Computed values

compound, space group, theory, density of states within about 0.2 eV of the Fermi energy [states/eV per atom], ⟨v_F⟩ [10⁵ m/s], basal-plane resistivity scaling figure of merit (ρ_0λ) [10⁻¹⁶ Ω m²]
vanadium hemicarbide (V2C), P-3m1, r2SCAN, 0.402, 2.262, 22.50